DFT results

Task: estimate the PET-MAD-S 1.6 (machine-learned potential) result for Cd4Pb3S6Se [R3m].
Answer: volume 29.5 Å³/atom

Q: What does MACE-MPA-0 (machine-learned potential) give for intermetallic Ag7Cu [P4/mmm] (-1% biaxial strain in the (110) plane)?
A: The volume is 17.2 Å³/atom.

Task: estimate the rev-vdW-DF2 result for TiSSe [Cm].
Answer: volume 20.4 Å³/atom

Task: estimate the DFT-PBEsol result for Fe2MnNiGe8 (iron manganese nickel germanide) [Immm].
Answer: volume 16.5 Å³/atom